First-principles data

[r²SCAN] InP (indium(III) phosphide) (F-43m, #216), Al on In's site at the P core of the 90° Shockley partial, Burgers vector 1/6⟨112⟩, line along ⟨110⟩, glide plane (111), core structure: glide set, with the double-period reconstruction, one defect per 16.7 Å of line: nearest-neighbor distance of Al in bulk, q = 0 = 2.40 angstrom, Löwdin charge of Al in the bulk, charge state 0 = 0.41 e, V_rel in bulk (charge state 0) = -12.1 Å^3
[rev-vdW-DF2] Mo(N(CH3)2)4 adsorbed on Mo(321) precovered with 3.0 N(CH3)2 per nm², 1.67 nm² cell (remark: a rough estimate, and no saddle): adlayer penetration energy, referenced to the gas-phase molecule = 1.09 eV
[r²SCAN] monoclinic gallium(III) oxide, Ca dopant on a Ga site complexed with a Be dopant on a Ga site, charge 0, at a 6-fold site of Ga and a 4-fold site of Ga, C1 symmetry, atom: the defect's Be, with 4 O as neighbours: Einstein frequency along the stiffest axis (all other atoms fixed) = 803 1/cm, ν̃_E (intermediate-stiffness axis, all other atoms fixed) = 749 1/cm, Einstein-oscillator wavenumber ν̃_E for one atom vibrating along its axis of smallest force constant in an otherwise rigid lattice = 461 1/cm
[CCSD(T)//ωB97X-D3(BJ)] gas-phase dissociative electron attachment e⁻ + CuCl(C2Me2) → Cu(C2Me2) + Cl⁻, C2Me2: 2-butyne (remark: not checked against measurements): thermodynamic threshold (T = 0 K) = 1.64 eV
[HSE06-D3(BJ)//r2SCAN+rVV10] clean Si(001)-(2×1) apart from the reaction site, reaction SiHCl2* → SiCl2* + H* (decomposition of an adsorbed fragment; the group's H moves to a surface Si atom that is three or more bonds from its site, and its Si atom bonds to a surface Si atom that is bonded to its site) at neighbouring atoms of two dimers in one row (Si-SiHCl2 and Si-H), cell cross-section 2.36 nm² parallel to the surface (remark: not checked against measurements; the reference surface isn't in its lowest form; the reference surface relaxed to a lower form): net energy change on reaction, ΔE = -0.66 eV, ΔE_rxn, product at the best site found = -0.79 eV
[r2SCAN-D4/SMD//B3LYP-D4 with no outer waters] the aqueous equilibrium [WO2(C6H4O2)(OH)(H2O)]⁻ + C6H6O2 ⇌ [WO(C6H4O2)2(OH)]⁻ + 2 H2O, ligand, in any protonation state: catecholate (remark: not checked against measurements, and ωB97M-V/SMD's mean absolute error on binding constants is 9.3 log units): decadic logarithm of K_eq at 25 °C = 3.4
[PBE0-D3(BJ)//ωB97X-D3(BJ)] gas-phase CH3CH2I activation by Pt(CH2CHCH2)2 through oxidative addition to yield Pt(CH2CHCH2)2(C2H5)I (remark: the same calculation in ωB97M-V missed its lab check on transition metals' reaction enthalpies): enthalpy of reaction at 298 K = -13.2 kJ/mol
[r2SCAN+rVV10] clean m-HfO2(-111), surface O atom (bonded to H and 2 Hf; donating an H bond to I; 0.1 Å above the adsorbate-free surface's top heavy atom) beside reacted HI (split into I (on Hf) and H (on O)), coverage = 0.76/nm2 (remark: other products may be lower): d(O–H) = 0.97 angstrom, distance from O to its nearest bonded Hf neighbour = 2.14 angstrom, O-Hf bond length (max) = 2.17 angstrom, H···I distance as donor D in D–H···I = 2.92 angstrom